## SrPt3As [P4mm]
r2SCAN results
density: 12.81 g/cm³
energy above competing phases: 27 meV/atom
cohesive energy: 5.12 eV/atom
states at Fermi level: 0.62 per eV per atom

## BaTiCuAs$_2$ [I$\bar{4}$m2]
r2SCAN results
density: 5.86 g/cm³
energy above competing phases: 1 meV/atom
cohesive energy: 4.24 eV/atom
states at Fermi level: 0.59 per eV per atom

## Ge$_2$Te$_3$I$_4$ [P$\bar{3}$m1]
r2SCAN+D4 results
density: 5.36 g/cm³
energy above competing phases: 31 meV/atom

## AuTl2 [I4/mcm]
r2SCAN results
density: 13.10 g/cm³
energy above competing phases: 23 meV/atom
cohesive energy: 2.55 eV/atom
states at Fermi level: 0.34 per eV per atom

## SrZrO3 [P4mm]
r2SCAN results
density: 5.27 g/cm³
energy above competing phases: 39 meV/atom
experiment: SrZrO3 (Pnma): density 5.45 g/cm³

## WOSCl$_6$ [C2]
r2SCAN+rVV10 results
density: 3.32 g/cm³
energy above competing phases: 47 meV/atom
cohesive energy: 3.49 eV/atom

## CrSeI [P4$_2$/mmc]
r2SCAN+rVV10 results
density: 5.49 g/cm³
energy above competing phases: 30 meV/atom
cohesive energy: 3.35 eV/atom

## BaCaGe [Pnma]
r2SCAN results
density: 4.15 g/cm³
energy above competing phases: -36 meV/atom
cohesive energy: 3.38 eV/atom

## Pb2TeSe [R-3m]
r2SCAN+rVV10 results
density: 8.20 g/cm³
energy above competing phases: 8 meV/atom
cohesive energy: 3.42 eV/atom

## α-HgI2 [P42/nmc]
r2SCAN+rVV10 results
density: 6.25 g/cm³
cohesive energy: 1.54 eV/atom
experiment: density 6360 kg/m³ (298 K), cohesive energy 1.31 eV per atom (heats of formation)

## Ra$_2$SrCl$_6$ [P$\bar{3}$m1]
r2SCAN+rVV10 results
density: 4.27 g/cm³
energy above competing phases: 28 meV/atom
cohesive energy: 4.39 eV/atom

## AgPb$_2$CdO$_6$ [Cmmm]
r2SCAN results
density: 8.51 g/cm³
cohesive energy: 3.53 eV/atom
states at Fermi level: 0.125 per eV per atom

## BaTiO3 [Amm2]
r2SCAN results
density: 5.95 g/cm³
cohesive energy: 6.46 eV/atom
experiment: BaTiO3 (perovskite, P4mm): density 6.02 g/cm³

## KTl$_2$BS$_3$ [Cm]
r2SCAN results
density: 4.87 g/cm³
energy above competing phases: 44 meV/atom
cohesive energy: 3.59 eV/atom

## CuTh2PN2 [P63/mmc]
r2SCAN results
density: 9.28 g/cm³
cohesive energy: 6.40 eV/atom

## Cu$_4$PS [R$\bar{3}$m]
r2SCAN results
density: 6.33 g/cm³
cohesive energy: 3.79 eV/atom
states at Fermi level: 0.346 per eV per atom

## ordered NaAu$_4$In$_{0.5}$Al$_{3.5}$ [I222]
r2SCAN results
density: 8.42 g/cm³
energy above competing phases: 26 meV/atom
cohesive energy: 3.61 eV/atom
states at Fermi level: 0.21 per eV per atom

## Ti4AlPN2 [P-6m2]
PBEsol results
density: 4.65 g/cm³
states at Fermi level: 0.32 per eV per atom

## K$_2$AgIn$_3$Se$_6$ [C2/c]
r2SCAN+rVV10 results
density: 4.65 g/cm³
energy above competing phases: -2 meV/atom
cohesive energy: 3.34 eV/atom

## K$_3$Ga$_8$Sn [I$\bar{4}$m2]
r2SCAN results
density: 4.32 g/cm³
energy above competing phases: 73 meV/atom
cohesive energy: 2.55 eV/atom
states at Fermi level: 0.37 per eV per atom

## Na$_5$Mg$_2$Sb$_6$ [P4mm], non-spin-polarized
r2SCAN results
density: 4.05 g/cm³
cohesive energy: 2.28 eV/atom
states at Fermi level: 0.281 per eV per atom

## Lu$_2$PtN$_2$ [I4/mmm]
r2SCAN results
density: 13.63 g/cm³
energy above competing phases: 25 meV/atom
cohesive energy: 6.44 eV/atom
states at Fermi level: 0.10 per eV per atom

## LaOsPO [P4/nmm]
r2SCAN results
density: 8.94 g/cm³
energy above competing phases: -99 meV/atom
states at Fermi level: 0.19 per eV per atom

## Sc$_2$Zr$_3$Si$_3$ [P6$_3$/mcm]
PBEsol results
density: 5.00 g/cm³
states at Fermi level: 0.44 per eV per atom